With r2SCAN meta-GGA, we obtain for the neutral point defect Mo_Zr in Mo1 Rh1 Zr2 (Fm-3m, #225) (32-atom cell, from the pure elements) a formation energy E_f of 0.65 eV.
Calculations on Ir1 O8 V2 W1 (Imm2, #44) with DFT (PBEsol) yield a magnetic moment per atom of 0.17 μB per atom.
Calculations on CdHg6SeS6 (Imm2) with DFT-LDA (remark: doubtful: it includes the strain energy of another functional's geometry) yield an E_form of -0.30 eV per atom.
With BEEF-vdW, we obtain for As2 Au1 La1 Zn1 (P3m1, #156) a N(E) within ~0.4 eV of EF of 0.114 states/eV per atom.
With PET-MAD-S 1.6 (machine-learned potential), we obtain for the neutral point defect As_Rh in As1 La1 Ni1 Rh1 Sn1 (P4/nmm, #129) (30-atom cell, from the pure elements) a formation energy E_f of 0.90 eV.
Calculations on the neutral point defect Mn_Zn in Mn1 O5 Si1 Zn1 (P-1, #2) (32-atom cell) with PBEsol+U (remark: not the ground state) yield a total spin magnetic moment of the cell of 17 Bohr magnetons and a largest single-site spin moment (m_max) of 4.581 Bohr magnetons.
With MS1, we obtain for Mo3 Se3 Te5 W1 (P1, #1) a theoretical maximum bandgap in the neighbourhood of the Fermi energy of 0.868 eV and a theoretical E_gap (HOMO-LUMO) of 0.868 eV.
With WC, we obtain for a neutral Se vacancy (site 2 of 2) in MgZn5Se2Te4 (P3m1) (36-atom cell, from the pure elements) (remark: doubtful: it includes the strain energy of another functional's geometry) a formation energy E_f of 3.53 eV.
With PET-OMat-S (machine-learned potential), we obtain for the point defect Ta_Zr in Al5 Cu1 Zr2 (Pbam, #55) (1 in 8) a ΔE_sub of 1.08 eV.
With HISS, we obtain for C24 Mo13 Si2 Ti13 (P1, #1) (middle pair) (remark: doubtful: it includes the strain energy of another functional's geometry) a pair binding energy (negative = bound) of -0.555 eV.
Calculations on lithium cadmium borate (P-6, #174) with HSE06 hybrid DFT yield a theoretical maximum bandgap in the neighbourhood of the Fermi energy of 3.890 eV and a theoretical E_gap (HOMO-LUMO) of 3.890 eV.
Calculations on Ti substituting for Nb (next to 8 Nb) in Nb3Rh (P4/mmm) (1 in 24) with r2SCAN+SOC (remark: doubtful: it includes the strain energy of another functional's geometry) yield a ΔE_sub of 0.07 eV.